Within DFT (PBEsol), CaNiSi2 [P63/mmc, hexagonal] is found to have a density of states within about 0.2 eV of the Fermi level of 0.322 states/eV per atom, a shear modulus (Hill average) of 56.29 GPa, a Young's modulus (Hill average) of 139.6 GPa, an energy relative to the Cmcm structure of 19.48 meV/atom, a Poisson's ratio (Hill average) of 0.240 and a longitudinal speed of sound in a polycrystal of 6.560 km/s.

Ta2In3 [P4/m, tetragonal] was studied in HISS, where its volume equals 19.7 Å³/atom.